First-principles data

At the RPBE//r2SCAN+rVV10 level, the etch step Cl(g) → Cl (on its neighbour Si), with none of the surface's bonds parted (the first reaction of Cl• near the Si-Si back bond of (*O)(*Si)(*SiCl)SiCl; O inserted in one of its back bonds) on Cl-terminated Si(100)-(2×1), one Cl per dimer atom (cell area 1.18 nm²) (remark: r2SCAN+rVV10 missed its lab check on barriers; another bond may react more easily; its electronic state is in doubt; semilocal DFT tends to lower or remove radicals' barriers; the etchant has already bound at the start; the path was followed in a higher electronic state; the saddle may be that of another motion) shows an activation barrier (from the start of the path) of 0.03 eV.
At the r2SCAN+rVV10 level, the reaction AlCl3 → AlCl2* + Cl* (dissociative adsorption) on bare anatase TiO2(101) (1.16 nm² cell) (remark: this method missed its lab check on barriers) shows an activation barrier (from the adsorbed state) of 0.98 eV, a transition-state energy (relative to the separated reactants) of -1.76 eV and a reverse barrier of 0.90 eV.
According to rev-vdW-DF2//r2SCAN+rVV10, the reaction O-SiH2I* + H2O + H2O → O-SiH2(OH)* + HI + H2O (co-reactant's ligand exchange; following O-H* + SiH2I2 → O-SiH2I* + HI; the grafted Si is bonded to one O of the surface) on α-cristobalite SiO2(101) with 4.9 single silanols per nm² (1.63 nm² cell) (remark: r2SCAN+rVV10 missed its lab check on barriers; a higher saddle may lie on the way) has an activation barrier (largest rise from a minimum to a saddle) of 0.68 eV.
According to rev-vdW-DF2 on r2SCAN+rVV10 geometries, the reaction Si-O + HF → Si-F + H-O of one molecule with one Si-O bond in Y2Si2O7 (amorphous) (single site picked for low TS energy, d(Si–O) = 1.57 Å, attacked Si coordination 4 O, leaving O coordination 1 Si + 2 Y, angles to the bond at that O = 125°, 140°) (remark: barely checked against measurements; a learned potential made the glass; other bonds change too; probably about 0.2 eV too low, to judge by coupled cluster on molecules; the search is unsure in glasses with a metal; the highest of 2 saddles; includes the molecule's move from another atom, where it may react more easily; the attacked bond doesn't fully break) has an activation barrier (from the molecule's lowest state beside the bond) of 0.26 eV.